Simulation summary

Crystal; System; Method; Remark; Minimum H-Ta distance between adsorbate H and surface Ta [Å]; Largest change in d(B–H) from the free to the adsorbed molecule [Å]
B2H6/c-TaN(100), clean surface, distorted; coverage 0.65 per nm², intact; r2SCAN+rVV10; "the thin slab distorts; the surface is metastable, as it has a lower form; at best metastable, as a reacted form is lower in r2SCAN+rVV10"; 2.15; 0.026